First-principles data

[HSE] Ba2Ca2MgSi2N6 in C2/c: calculated band gap = 3.27 eV
[HSEsol] Na2Li2Sr2CaSi2N6 in Cm: net moment = 0.00 μB per atom
[r²SCAN] (111) Li4WO5 surface in C2/c: surface energy = 0.57 J/m²
[r²SCAN+rVV10] Sr6Zn2As2Se5 in R-3m: bulk modulus = 51 GPa